Crystal	Symmetry	System	Functional	Remark	Result
vanadium(IV) oxide (VO2)	Pnnm	with the lattice vectors of MnO2	DFT (PBE)	-	net magnetization 0.00 μB per atom
WReS4	P-6m2	at p = 4 GPa	rev-vdW-DF2	-	density of states within about 0.2 eV of the Fermi energy 0.537 states/eV per atom; maximum atom-resolved spin moment 0.000 μ_B
ZrNbN2	P4/mmm	+1.5% uniaxial strain along [100], other dimensions held	DFT (PBE)	-	calculated energy gap 0.00 eV
rock-salt vanadium monocarbide	-	-	DFT (PBEsol)	without LO-TO splitting	top zone-centre optical mode 573 1/cm